Calculated properties

(100)-oriented Co2P2Y surface (P4/nmm, #129), 5.8 Å thick layer by DFT-r2SCAN => ⟨d_NN⟩ 2.346 Å, geometric slab thickness excluding atomic radii 4.481 Å, minimum atomic pair distance r_min 2.170 Å
AsBiNiO5 (P-1, #2) by optB88-vdW => largest local magnetic moment (spin contribution) 1.593 μB
LiNbO6Sc2 (R3, #146), Nb-site W (W_Nb), 1-in-4 replacement by DFT-r2SCAN => total magnetic moment per cell 1 μB
vanadium(II) bromide (P-3m1, #164), neutral Br self-interstitial (Br_i), 27-site supercell by r²SCAN+rVV10 (remark: not the ground state) => total magnetic moment per cell 26 μB, largest local magnetic moment (spin contribution) 2.711 μB
IrO4Rb3 (I4/mmm, #139), Ir-site Rh (Rh_Ir), 1-in-4 replacement by DFT-r2SCAN => total magnetic moment per cell 8 μB, largest local magnetic moment (spin contribution) 0.993 μB
F5MnMo (C2/c, #15), neutral vacancy on the F sublattice (V_F) (site 2 of 3), 28-atom cell, chemical potentials of the pure elements by DFT-r2SCAN (remark: doubtful: it includes the strain energy of another functional's geometry) => energy of formation 5.83 eV
(001)-oriented Pb5S7Sn2 surface (P-1, #2), 9.2 Å thick layer by DFT-r2SCAN => ionization potential (IP) 4.79 eV
Ba2Cu2BiS5 (C2/m), (010) surface, 8.1 Å film by optB88-vdW => work function φ 4.69 eV
Sc4C2SSe (P-6m2), (11-20) surface, 8.6 Å film by DFT-r2SCAN => ⟨d_NN⟩ 2.301 Å, geometric slab thickness excluding atomic radii 8.075 Å, minimum atomic pair distance r_min 2.142 Å
(010)-oriented ClCsO2Rb surface (Cm, #8), 4.9 Å thick layer by DFT (LDA) (remark: doubtful: it includes the strain energy of another functional's geometry) => γ_surf 0.26 J/m2
CaNi4O8 (R-3m, #166), O-site P (P_O) (site 2 of 2), P doping level: 12.5% by LDA+U (remark: doubtful: the cells may differ in a second way, such as a distortion that only some of them made, so their differences needn't come from the stated change) => largest local magnetic moment (spin contribution) 0.936 μB
(110)-oriented AlCrHfRu surface (F-43m, #216), 15.4 Å thick layer by DFT-HSE06 => magnetization M 0.75 μB per atom
IrRu2Sc3 (P-3m1, #164) by DFT-PBEsol => C33 251.6 GPa, C44 80.93 GPa, ν_VRH 0.310, longitudinal wave speed c_L in a polycrystal 5.349 km/s, polycrystalline shear wave velocity 2.804 km/s, elastic-constant Debye temperature T_D 371.1 K
RuSbP (Pmn21) by SevenNet-0 (machine-learned potential) => incompressibility 115 GPa
Ag4Al3, (100) surface slab, t_film ≈ 11 Å, surface ∥ parent {211}_cubic, outermost Ag → Cu by HSE12s => work function φ 4.38 eV
tavorite-type FeHO5S, neutral vacancy on the O sublattice (V_O) (site 2 of 3), 32-site supercell by r²SCAN+rVV10 (remark: not the ground state) => total magnetic moment per cell 20 μB, largest local magnetic moment (spin contribution) 4.106 μB
(100)-oriented Cu3Pt surface (I4/mmm, #139), 5.6 Å thick layer by DFT-r2SCAN => density of states within about 0.2 eV of the Fermi energy 0.334 states/eV per atom
SnAgAuInBi (P3m1) by DFT-r2SCAN => formation enthalpy 0.09 eV atom⁻¹
CrPt5 (Cmmm, #65) by PET-OMat-S (machine-learned potential) => lowest q = 0 optical phonon frequency ν_opt (minus sign if imaginary) 89.18 1/cm
AsIn4NP2 (Pmm2, #25), P-site Ge (Ge_P), 1-in-8 replacement by DFT-HSE06 => density of states within about 0.4 eV of the Fermi energy 0.129 states/eV per atom
Al3CuLa3Si2 (P31m, #157), neutral Cu self-interstitial (Cu_i), 27-atom cell, chemical potentials of the pure elements by DFT-r2SCAN => energy of formation 1.48 eV
Hf3N6TaTi2 (C2/m, #12) by PBEsol+DMFT => largest lasting magnetic moment of any d shell in the paramagnetic regime 0.143 μB, largest instantaneous d-electron local moment 1.453 μB, quasiparticle mass enhancement factor m*/m_b 1.131
Pd4RhY5 (P4/mmm, #123) by PET-OMat-S (machine-learned potential) => lowest q = 0 optical phonon frequency ν_opt (minus sign if imaginary) 36.47 1/cm
(10-10)-oriented BiKSr surface (P63/mmc, #194), 5.1 Å thick layer by DFT-HSE06 (remark: doubtful) => work function φ 3.37 eV
CoReSi (P-62m, #189) by DFT-r2SCAN => lattice parameter a 5.773 Å, c 3.747 Å, crystal density 12.59 g/cm³, ⟨d_NN⟩ 2.295 Å, mean nearest-neighbour (NN) distance of rhenium for a coordination number of 15 2.750 Å
(10-10)-oriented Au2Ga2MgSr surface (P-3m1, #164), 11.6 Å thick layer by DFT (LDA) (remark: doubtful: it includes the strain energy of another functional's geometry) => γ_surf 1.43 J/m2
Fe3RhZr2 (P63/mmc, #194), neutral Zr on the Fe site (Zr_Fe), 36-atom cell, chemical potentials of the pure elements by MACE-MPA-0 (machine-learned potential) => energy of formation 0.95 eV
Rb2LiTiCl6 (P-3m1) by MACE-MPA-0 (machine-learned potential) => isotropic shear modulus μ (Hill approximation) 6.30 GPa, Young's modulus (Voigt–Reuss–Hill average) 16.80 GPa, C11 33.90 GPa, C12 11.65 GPa, C13 6.11 GPa, C33 35.42 GPa
(100)-oriented FPRuSr surface (P4/nmm, #129), 8.0 Å thick layer by PET-MAD-S 1.6 (machine-learned potential) => γ_surf 1.33 J/m2
Rh8Sn (I4/mmm, #139) by PET-OMat-S (machine-learned potential) => isotropic shear modulus μ (Hill approximation) 97.72 GPa, Young's modulus (Voigt–Reuss–Hill average) 255.6 GPa, C11 369.9 GPa, C12 129.2 GPa, C13 167.5 GPa, C33 325.3 GPa
Ti3CrCN3 (R3m), neutral N-on-C antisite, 32-atom cell, from the pure elements by DFT-r2SCAN (remark: doubtful: it includes the strain energy of another functional's geometry) => energy of formation -1.88 eV
AgCu3Sr4Zn2 (Cm, #8) by DFT-r2SCAN => longitudinal wave speed c_L in a polycrystal 3.395 km/s, polycrystalline shear wave velocity 1.781 km/s, elastic-constant Debye temperature T_D 202.3 K